DFT results

Ru(0001) (clean surface), O atom (bonded to N, and to Ru of the surface) of intact adsorbed N2O, adsorbed at a surface density of 0.99 × 10¹⁴ per cm² by r²SCAN ΔSCF on r²SCAN+rVV10 geometries (remark: at best metastable, as a reacted form is lower) → EB(O 1s) (EF = 0, calibrated to one experimental line) 530.10 eV
gaseous Ga(SiH2F)F2 by ωB97X-D3(BJ) → dipole moment 3.12 D
reaction Ir(CH2CHCHCH2)(Cp)* → Ir(CH2CHCCH2)(Cp)* + H* on Ir(211) by optB88-vdW//rev-vdW-DF2 (remark: the same calculation in rev-vdW-DF2 missed its lab check; the barrier may be far too high, as the path may not begin at the reactant's lowest pose) → forward activation barrier from the adsorbed reactant 0.52 eV, transition-state energy relative to the gas-phase reactant -3.77 eV
β-Si3N4, As_N, charge -3, spin 1/2, on the N site with 3 Si at a mean 1.74 Å, about C1 symmetry, nucleus: As with 2 Si at 2.28 to 2.33 Å, part of the defect and with the most spin by DD-PBE0 on HSE06 geometries (remark: this charge is never the stable one) → arsenic-75 quadrupolar coupling constant CQ -94.3 MHz, N↑ − N↓ in the atom's Voronoi cell 0.245 electrons
the reaction CH2CCHC* → CHCCHC* + H* on Al/Ir-terminated IrAl(110) by optB88-vdW//rev-vdW-DF2 (remark: the same calculation in rev-vdW-DF2 missed its lab check) → forward activation barrier from the adsorbed reactant 0.89 eV
the aqueous cleavage of the Si-Cl bond of Si(SiH3)3-Cl (a cluster model of silicon after a halogen's etch) by water (helped by HF), 3 further explicit waters, etchant at 1 mol/L, associative path by DLPNO-CCSD(T)/CBS//B3LYP-D4 plus ωB97M-V/SMD solvation (remark: this method missed its lab check; the change with temperature is unreliable; the vibrations don't confirm a saddle) → log10 k (Eyring, per bond, k in s⁻¹, 80 °C, 1 M etchant) 4.2
CH3C(N)NCHO adsorbed on Cu(111) by rev-vdW-DF2 → net adsorbate charge (Bader partitioning of the electron density) -1.04 e, adsorption-induced work function shift Δφ for a surface area of 0.9 nm² per adsorbate -0.88 eV, highest unscaled harmonic adsorbate frequency ω_max 3059 cm^-1
gaseous HfF4(NMe3), name: tetrafluoro(trimethylamine)hafnium by ωB97M-V//ωB97X-D3(BJ) → N 2p weight in the hole orbital created by vertical ionization 55 %, H 1s weight in the hole orbital created by vertical ionization 20 %, C 2p weight in the hole orbital created by vertical ionization 10 %, F 2p weight in the hole orbital created by vertical ionization 6 %, hole-orbital RMS radius (vertical ionisation) 1.8 Å